{"formula": "GaPdMn2N", "sg": "P4/mmm", "xc": "LDA", "remark": "not the ground state", "mean density of states in a window of roughly ±0.2 eV centred on EF [states/eV per atom]": 0.671, "spin polarisation of the electronic states near the Fermi level [%]": -13.07, "largest atomic spin magnetic moment [Bohr magnetons]": 1.603}